Task: estimate the revTPSS result for NiAs-type MoN [P63/mmc] (+4.5% uniaxial strain along [11-20]).
Answer: density of electronic states g(E) within roughly 0.2 eV on either side of the Fermi level 0.481 states/eV per atom and average Fermi velocity 6.708 10⁵ m/s

Task: estimate the PBE result for Ga2NP [P-6m2] (on the lattice of Al2NP) (remark: doubtful).
Answer: density of electronic states g(E) within roughly 0.2 eV on either side of the Fermi level 0.066 states/eV per atom

Q: What does PBE give for V [Im-3m]?
A: The density of electronic states g(E) within roughly 0.2 eV on either side of the Fermi level is 1.789 states/eV per atom and the average Fermi velocity is 3.912 10⁵ m/s.

Task: estimate the PBE result for trigonal ZrTiN2 [P-3m1].
Answer: density of electronic states g(E) within roughly 0.2 eV on either side of the Fermi level 0.419 states/eV per atom and average Fermi velocity 3.670 10⁵ m/s